First-principles data

| Crystal | Case | Functional | Remark | Oxygen K-edge photoabsorption cross section at peak 1 of 3 [Mb] | O K-edge XAS intensity at the top of peak 2 of 3 (as a cross section) [Mb] | Peak absorption cross section σ_peak at the oxygen K edge (3rd peak out of 3) [Mb] |
|---|---|---|---|---|---|---|
| amorphous InGaZnO4 (cooled at 3 K/ps) | O atom (neighbours Ga at 1.85 Å (which has 4 O), In at 2.02 Å (5 O), In at 2.13 Å (5 O)), defect-free, quenched sample 8, 1 eV broadening, energy scale calibrated to ZnO's measured peak | LAK with a full core hole on r²SCAN geometries | not checked against measurements; a learned potential made the glass | 1.04 | 0.90 | 0.40 |